crystal; case; theory; remark; result
organosilicate glass (SiCOH) with CH2 as a quarter of its bridges (modelled as Si32C16O48H32); reaction Si-O + CH3OH → Si-OCH3 + H-O of one molecule with one Si-O bond, at one 1.63 Å bond picked for a low transition state, with the attacked Si bonded to 4 O, and the leaving O to 2 Si at an angle of 134° to the bond, with the molecule beside it, before it reacts; r2SCAN+rVV10; the glass is a bond-switching model; "Bader effective charge of the Si being attacked 3.27 e; q_Bader(leaving O) -1.64 e; net Bader charge on the reacting molecule's O -1.18 e; AIM charge on the hydrogen atom being transferred 0.61 e"
silicon-rich amorphous SiN:H containing 13 at.% hydrogen (modeled as Si₅₂N₅₆H₁₆); reaction Si-H + H2 → Si-H + H2 of one molecule with one Si-H bond, at one 1.5 Å bond picked for a low transition state, with the attacked Si bonded to 1 H, 1 N and 2 Si, and the leaving H to 1 Si, with the molecule beside it, before it reacts; r2SCAN+rVV10; the glass is a bond-switching model; "Bader effective charge of the Si being attacked 1.36 e; q_Bader(leaving H) -0.65 e; Bader charge of the molecule-derived attacking H -0.04 e; AIM charge on the hydrogen atom being transferred -0.01 e"
hydrogenated amorphous silicon-carbon alloy (a-SiC:H) with 42 at.% H (model composition Si₄₀C₄₄H₆₀); reaction Si-CH3 + H2S → Si-SH + CH4 of one molecule with one Si-CH3 bond, transition state, typical 1.86 Å bond, attacked Si [4 C], leaving C [3 H, 1 Si, 107°, 113° and 114° to the bond]; r2SCAN+rVV10; "the glass is a bond-switching model; the highest of 2 saddles"; "Bader effective charge of the Si being attacked 2.34 e; q_Bader(leaving C) -0.06 e; net Bader charge on the reacting molecule's S -0.50 e; AIM charge on the hydrogen atom being transferred 0.10 e"
a-Si₂N₂O; reaction Si-O + CH3OH → Si-OCH3 + H-O of one molecule with one Si-O bond, product state for one representative 1.64 Å bond, attacked Si coordinated to 1 O and 3 N, leaving O coordinated to 2 Si at 114° to that bond; r2SCAN+rVV10; "a learned potential made the glass; other bonds change too; the attacked bond doesn't fully break"; "Bader effective charge of the Si being attacked 3.13 e; q_Bader(leaving O) -1.57 e; net Bader charge on the reacting molecule's O -1.42 e; AIM charge on the hydrogen atom being transferred 0.69 e"
SiO₂ glass of ordinary density modelled by the bond-switching method; reaction Si-O + H2 → Si-H + H-O of one molecule with one Si-O bond, single representative site in the absence of the molecule, bond length 1.6 Å, bond angle 147° at O, nearest neighbors 4 O for the attacked Si and 2 Si for the leaving O; r2SCAN+rVV10; the glass is a bond-switching model; "Bader effective charge of the Si being attacked 3.27 e; q_Bader(leaving O) -1.63 e"
amorphous Si-O-C network in which 9% of the atoms are C and none are H (model stoichiometry Si₄₂C₁₀O₆₄); reaction Si-C + HBr → Si-Br + H-C of one molecule with one Si-C bond, at one 1.97 Å bond picked for a low transition state, with the attacked Si bonded to 2 O and 2 C, and the leaving C to 4 Si at angles of 84°, 104° and 129° to the bond, at the transition state; r2SCAN+rVV10; the glass is a bond-switching model; "Bader effective charge of the Si being attacked 2.98 e; q_Bader(leaving C) -2.32 e; net Bader charge on the reacting molecule's Br -0.57 e; AIM charge on the hydrogen atom being transferred 0.17 e"
F-doped silicon oxide (SiOF) with 7 at.% F (amorphous Si₃₆F₈O₆₈ model); reaction Si-O + H2S → Si-SH + H-O of one molecule with one Si-O bond, before reaction, molecule next to a 1.62 Å scissile bond chosen as representative, where the attacked silicon has 4 O ligands and the leaving oxygen binds 2 Si at 142° to the bond; r2SCAN+rVV10; the glass is a bond-switching model; "Bader effective charge of the Si being attacked 3.28 e; q_Bader(leaving O) -1.63 e; net Bader charge on the reacting molecule's S 0.02 e; AIM charge on the hydrogen atom being transferred 0.01 e"
organosilicate glass (SiCOH) with one methyl group to three Si (modelled as Si30C10O55H30); reaction Si-O + CH3OH → Si-OCH3 + H-O of one molecule with one Si-O bond, at one 1.62 Å bond picked as typical, with the attacked Si bonded to 4 O, and the leaving O to 2 Si at an angle of 136° to the bond, in the product; r2SCAN+rVV10; the glass is a bond-switching model; "Bader effective charge of the Si being attacked 3.25 e; q_Bader(leaving O) -1.52 e; net Bader charge on the reacting molecule's O -1.40 e; AIM charge on the hydrogen atom being transferred 0.69 e"
a-TiSi₂O₆; reaction Si-O + NH3 → Si-NH2 + H-O of one molecule with one Si-O bond, before reaction, molecule next to a 1.63 Å scissile bond chosen as representative, where the attacked silicon has 4 O ligands and the leaving oxygen binds 2 Si at 126° to the bond; r2SCAN+rVV10; "a learned potential made the glass; other bonds change too"; "Bader effective charge of the Si being attacked 3.25 e; q_Bader(leaving O) -1.63 e; net Bader charge on the reacting molecule's N -1.26 e; AIM charge on the hydrogen atom being transferred 0.46 e"
a-SiOCN containing 11 at.% H (Si₄₀O₄₀N₁₈C₁₀H₁₄ cell); reaction Si-C + HBr → Si-Br + H-C of one molecule with one Si-C bond, at one 2.03 Å bond picked for a low transition state, with the attacked Si bonded to 1 O, 1 N and 2 C, and the leaving C to 4 Si at angles of 99°, 115° and 116° to the bond, at the transition state; r2SCAN+rVV10; "the glass is a bond-switching model; the highest of 2 saddles"; "Bader effective charge of the Si being attacked 2.89 e; q_Bader(leaving C) -2.43 e; net Bader charge on the reacting molecule's Br -0.54 e; AIM charge on the hydrogen atom being transferred 0.24 e"
a-HfSiO₄; reaction Si-O + NH3 → Si-NH2 + H-O of one molecule with one Si-O bond, at one 1.59 Å bond picked for a low product, with the attacked Si bonded to 4 O, and the leaving O to 1 Si and 1 Hf at an angle of 103° to the bond, with the molecule beside it, before it reacts; r2SCAN+rVV10; a learned potential made the glass; "Bader effective charge of the Si being attacked 3.23 e; q_Bader(leaving O) -1.42 e; net Bader charge on the reacting molecule's N -1.37 e; AIM charge on the hydrogen atom being transferred 0.48 e"
porous organosilicate glass (SiCOH) with two methyl groups to three Si (modelled as Si27C18O45H54); reaction Si-CH3 + HBr → Si-Br + CH4 of one molecule with one Si-CH3 bond, at one 1.84 Å bond picked as typical, with the attacked Si bonded to 3 O and 1 C, and the leaving C to 3 H and 1 Si at angles of 110°, 111° and 112° to the bond, in the product; r2SCAN+rVV10; the glass is a bond-switching model; "Bader effective charge of the Si being attacked 3.16 e; net Bader charge on the reacting molecule's Br -0.72 e"